{"compound": "ZrCo2Si2", "space_group": "I4/mmm", "system": "P = 20 GPa", "method": "PET-OMAD-S (machine-learned potential)", "arithmetic mean of the Voigt and Reuss shear moduli [GPa]": 135.7, "VRH Young's modulus [GPa]": 348.5, "single-crystal elastic constant C11 [GPa]": 397.1, "single-crystal elastic constant C12 [GPa]": 208.2, "single-crystal elastic constant C13 [GPa]": 191.0, "single-crystal elastic constant C33 [GPa]": 444.6}
{"compound": "L1₁-ordered CuPt", "system": "+4.5% [0001] uniaxial strain", "method": "DFT-r2SCAN", "volume per atom [Å³/atom]": 13.9}